Computed values

Formula  Space group  Functional  Remark  Mixing energy relative to V and Cr in the Im-3m structure [meV/atom]
VCr3  No. 225  WC  doubtful: it includes the strain energy of another functional's geometry  -67.88